Simulation summary

DFT-LDA run on YGe (Pnma, No. 62), (1 0 0) surface, d_slab = 3.9 Å finished: electronic density of states near the Fermi level (within about 0.2 eV) = 1.131 states/eV per atom
r2SCAN+rVV10 run on W₅V₄ (C2/m, No. 12), (0 0 1) surface, d_slab = 19.5 Å finished: electronic density of states near the Fermi level (within about 0.2 eV) = 0.774 states/eV per atom
HSE run on MoTa₃N₄ (P2/m, No. 10), (1 1 0) surface, d_slab = 12.5 Å finished: electronic density of states near the Fermi level (within about 0.2 eV) = 0.299 states/eV per atom
r²SCAN run on AgHf₆Sb₂ (P6̄2m, No. 189) finished: electronic density of states near the Fermi level (within about 0.2 eV) = 0.583 states/eV per atom
r2SCAN+D3(BJ)+SOC run on MgPt3 (Pm-3m), (311) surface, 10.6 Å film finished: electronic density of states near the Fermi level (within about 0.2 eV) = 0.778 states/eV per atom
HSE12s run on ordered W₀.₇₅Mo₀.₂₅ (I4/mmm, No. 139) finished: electronic density of states near the Fermi level (within about 0.2 eV) = 0.344 states/eV per atom
r2SCAN+SOC run on GaCu₇Si₂ (I4/mmm, No. 139), (1 0 0) surface, d_slab = 7.9 Å finished: electronic density of states near the Fermi level (within about 0.2 eV) = 0.332 states/eV per atom
HISS run on Mo₂TiZrC₄ (C2/m, No. 12), (0 1 0) surface, d_slab = 6.2 Å finished: electronic density of states near the Fermi level (within about 0.2 eV) = 0.337 states/eV per atom